Calculated properties

| formula | symmetry | theory | rigidity modulus [GPa] | elastic modulus [GPa] | Poisson coefficient | ρ [g/cm^3] | bulk modulus −V(∂P/∂V) [GPa] | universal anisotropy |
|---|---|---|---|---|---|---|---|---|
| Ag2BaCuO8V2 | P-1 | r²SCAN | 22.5 | 61.5 | 0.36 | 5.62 | 68.7 | 2.3 |
| SrRuGa3 | C2/m | r²SCAN | 42.7 | 110 | 0.29 | 6.54 | 84.6 | 1.3 |
| Cu2GaHf | P63/mmc | r²SCAN | 68.3 | 178 | 0.30 | 10.5 | 148 | 0.04 |
| GaRh4Y4 | C2/m | r²SCAN | 30.2 | 82.8 | 0.37 | 7.48 | 107 | 0.47 |
| weberite-type O7Sm3Ta | C2221 | r²SCAN | 82.1 | 207 | 0.26 | 7.95 | 139 | 0.37 |
| C16H16N2O4Zn | P2/c | r2SCAN+rVV10 | 3.1 | 8.6 | 0.38 | 1.53 | 9.0 | 4.1 |
| Na2O6TiU | R3 | r²SCAN | 28.1 | 75.3 | 0.34 | 5.31 | 66.0 | 2.3 |
| Fe3HfZr2 | P4/mmm | r²SCAN | 65.4 | 169 | 0.29 | 9.21 | 134 | 0.70 |